Calculated properties

parallel bilayer of CdI2-type ZnBr2 on GaSe midway between AbbA BcA and AbbA CaB stacking, sites lettered from the bottom, anions in capitals, strained to a common lattice by r2SCAN+rVV10 (remark: not checked against measurements) => energy relative to AbbA BcA stacking 12.57 meV per unit cell, interlayer spacing between the facing atomic planes 3.422 Å, electrostatic potential step (vacuum above minus below) 66.8 mV